1. m-zirconia, defect pair of a carbon dopant on an oxygen site and a scandium dopant on a zirconium site, charge 0, spin 1/2, on the O site with 3 Zr at a mean 2.09 Å, about C1 symmetry, nucleus: O with 3 Zr at 2.15 to 2.25 Å and 1 Sc at 2.21 Å, 2.66 Å from the atom with the most spin: r²SCAN on HSE06 geometries (remark: this charge is never the stable one; in a test radical the isotropic part was over 25% off the all-electron value) isotropic part of the ¹⁷O hyperfine tensor -23.0 MHz, ¹⁷O anisotropic HFCC A_aniso (A∥ = A_iso + 2A_aniso) -6.43 MHz
2. clean C(100)-(2×1) diamond with symmetric dimers, etch step NF3(g) → F (on 1 C) + NF2 (near the surface, with no covalent bond to it) (NF3 breaking its N-F bond), A_cell = 1.01 nm²: r²SCAN+rVV10 (remark: not checked against measurements; a structure isn't fully relaxed; r2SCAN+rVV10's magnetism here may be an artefact) energy of reaction (infinitely separated reactants to product) -2.14 eV